crystal; symmetry; case; functional; remark; result
TcGaSi; I4/mmm; -; r²SCAN; -; "density 7.25 g/cm³; energy above competing phases 103 meV/atom; cohesive energy 4.99 eV/atom; states at Fermi level 0.35 per eV per atom"
Mn4Fe3Al; C2/m; (1 1 2) surface plane, slab: large; r²SCAN; -; "adsorption energy of H by r2SCAN -0.862 eV; adsorption energy of CO by r2SCAN -2.13 eV; adsorption energy of H less that of CO by r2SCAN 1.27 eV"
Hf2Zr2O; P4/mmm; Ni at an interstitial site (Ni_i); r²SCAN; sensitive to the k-mesh; binding energy of one added Ni atom -1.14 eV
RbPrTe4; P4/nbm; -; r²SCAN; -; energy of the cheapest swap of two unlike atoms 2.46 eV